Relaxed structures from a DFT study of the aqueous half-reaction [WOF3(H2O)2] + H⁺ + e⁻ ⇌ [WF3(OH)(H2O)2]

They can include metastable forms and fragments. Learned potentials proposed many of the starting structures.

A dissolved species (3 F, 5 H, 3 O and 1 W atoms, triplet), relaxed in B3LYP-D4 in a continuum of water:
12
pbc="F F F"
W -0.04 0.601 -0.369
F -0.993 2.347 -0.545
F -1.492 -0.361 -1.247
F 1.005 1.259 1.141
O -1.401 0.132 1.376
O 1.069 1.083 -1.854
O 1.009 -1.313 -0.192
H -0.969 0.043 2.242
H -1.975 -0.647 1.281
H 1.744 0.436 -2.126
H 1.555 -1.455 0.601
H 0.485 -2.125 -0.308

A dissolved species (3 F, 7 H, 4 O and 1 W atoms, triplet), relaxed in B3LYP-D4 in a continuum of water:
15
pbc="F F F"
W -0.302 0.399 -0.081
F -1.099 1.489 -1.522
F 0.134 2.082 0.864
F -2.065 0.402 0.817
O 0.186 -0.346 2.004
O 1.532 1.101 -1.187
O 0.937 -1.163 -0.334
O -1.484 -1.112 -1.304
H -0.035 0.296 2.7
H 1.12 -0.576 2.14
H 1.837 1.976 -0.889
H 2.278 0.49 -1.052
H 0.675 -1.96 0.151
H -1.27 -2.047 -1.146
H -2.443 -1.031 -1.161

A dissolved species (3 F, 5 H, 3 O and 1 W atoms, triplet), relaxed in B3LYP-D4 in a continuum of water:
12
pbc="F F F"
W 0.173 0.486 0.638
F -0.113 2.326 1.256
F 1.406 0.27 2.15
F -1.4 -0.301 1.532
O 1.387 0.826 -0.828
O 0.502 -1.64 0.156
O -1.351 0.841 -0.916
H -1.076 0.693 -1.837
H 2.134 0.217 -0.955
H 0.771 -1.847 -0.756
H -0.236 -2.241 0.364
H -2.196 0.371 -0.804

A dissolved species (3 F, 5 H, 3 O and 1 W atoms, triplet), relaxed in B3LYP-D4 in a continuum of water:
12
pbc="F F F"
W -0.392 -0.118 0.706
F 0.279 -0.062 2.549
F -1.13 1.712 0.688
F -2.015 -0.964 1.412
O 1.41 0.985 0.101
O 0.487 -1.696 0.013
O -1.334 -0.112 -1.287
H 1.393 1.413 -0.773
H 2.252 0.499 0.145
H 1.453 -1.767 0.105
H -1.506 0.758 -1.689
H -0.896 -0.649 -1.97

A dissolved species (3 F, 5 H, 3 O and 1 W atoms, singlet), relaxed in B3LYP-D4 in a continuum of water:
12
pbc="F F F"
W -0.411 -0.064 0.403
F -1.504 1.293 -0.401
F -2.046 -1.232 0.43
F -0.703 0.873 2.155
O -0.365 -0.924 -1.563
O 1.141 1.411 0.366
O 0.765 -1.334 1.017
H -1.147 -1.428 -1.856
H 1.5 -1.946 1.147
H 0.04 -0.514 -2.343
H 1.565 1.78 -0.424
H 1.164 2.085 1.071

A dissolved species with 12 outer waters (3 F, 29 H, 15 O and 1 W atoms, triplet), relaxed in B3LYP-D4 in a continuum of water:
48
pbc="F F F"
W 0.003 -0.146 -1.515
F -0.477 1.614 -2.401
F -1.703 -0.95 -2
F 1.486 0.841 -0.604
O -1.029 0.457 0.343
O 1.014 -0.576 -3.074
O 0.341 -2.033 -0.518
H -0.518 0.265 1.177
H -1.95 0.073 0.481
H 1.75 -1.242 -2.987
H 0.986 -2.006 0.251
H -0.519 -2.401 -0.139
O 3.733 -0.798 -0.376
H 3.094 -0.08 -0.548
H 3.304 -1.279 0.362
O 3.153 -2.24 -2.7
H 3.426 -1.8 -1.86
H 2.678 -3.054 -2.417
O -1.952 -2.943 0.408
H -1.896 -3.329 1.296
H -2.547 -2.163 0.5
O 1.989 -1.858 1.545
H 2.028 -2.617 2.145
H 1.536 -1.13 2.04
O 0.538 0.225 2.521
H 0.914 1.126 2.359
H 0.141 0.249 3.406
O -1.329 3.195 0.837
H -1.873 3.326 1.629
H -1.309 2.222 0.698
O 3.324 4.546 1.921
H 2.634 3.858 1.77
H 3.671 4.356 2.805
O 1.378 2.623 1.475
H 0.488 3.013 1.329
H 1.533 2.097 0.663
O -3.423 -0.579 0.627
H -3.855 -0.378 1.471
H -3.928 -0.075 -0.073
O -4.539 0.867 -1.327
H -5.398 1.271 -1.133
H -3.911 1.629 -1.446
O 1.416 -4.26 -1.88
H 0.961 -3.545 -1.386
H 1.726 -4.876 -1.199
O -2.73 2.885 -1.666
H -1.935 2.427 -2.022
H -2.427 3.19 -0.788

A dissolved species with 12 outer waters (3 F, 29 H, 15 O and 1 W atoms, triplet), relaxed in B3LYP-D4 in a continuum of water:
48
pbc="F F F"
W -0.136 1.578 -0.25
F -0.885 3.439 -0.573
F -1.53 0.854 -1.43
F 0.873 2.275 1.294
O -1.635 1.238 1.315
O 1.194 1.902 -1.591
O 0.548 -0.442 0.107
H -1.24 0.871 2.163
H -2.367 0.604 1.07
H 1.804 1.15 -1.774
H 1.01 -0.601 0.993
H -0.175 -1.133 0.039
O -4.809 1.092 -1.142
H -4.346 1.961 -1.033
H -4.661 0.841 -2.067
O -1.196 -1.493 -2.839
H -1.253 -1.992 -1.998
H -1.318 -0.573 -2.531
O -3.581 3.496 -0.675
H -2.596 3.501 -0.667
H -3.833 4.2 -1.291
O 1.752 -0.763 2.399
H 2.478 -0.093 2.306
H 2.175 -1.642 2.555
O 3.408 1.32 1.89
H 3.861 1.126 1.034
H 2.597 1.805 1.643
O 2.902 -3.219 2.84
H 3.342 -3.56 2.045
H 2.239 -3.894 3.057
O 1.299 -1.582 -3.967
H 1.499 -2.504 -4.189
H 0.388 -1.601 -3.573
O -0.518 0.271 3.518
H -1.04 -0.433 3.933
H 0.312 -0.167 3.206
O -3.52 -0.507 0.587
H -4.149 -0.764 1.279
H -4.042 0.02 -0.08
O -1.455 -2.175 -0.122
H -2.261 -1.668 0.147
H -1.44 -2.974 0.426
O 4.67 0.695 -0.494
H 4.911 1.496 -0.983
H 3.988 0.252 -1.051
O 2.592 -0.539 -1.796
H 1.915 -0.721 -1.11
H 2.23 -0.948 -2.621
